DFT results

r2SCAN gives tetragonal BeAl2S4 (space group I-42m) a magnetization M of 0.00 μ_B/atom. r2SCAN gives YZrFe4 (space group F-43m) a magnetization M of 1.17 μ_B/atom. r2SCAN+rVV10 gives CaAgSb (space group P63/mmc) a magnetization M of 0.00 μ_B/atom. r2SCAN predicts that YFe2Si2 (space group I4/mmm) has a magnetization M of 1.00 μ_B/atom. r2SCAN gives orthorhombic YMnAl (space group Imma) a magnetization M of 0.00 μ_B/atom. r2SCAN predicts that orthorhombic Na2SiP2 (space group Ibam) has a magnetization M of 0.00 μ_B/atom. r2SCAN predicts that ZrTa2C3 (space group Immm) has a magnetization M of 0.00 μ_B/atom. r2SCAN predicts that hexagonal BaGdPd2P2 (space group P63/mmc) (remark: the magnetic order is undecided) has a magnetization M of 0.00 μ_B/atom.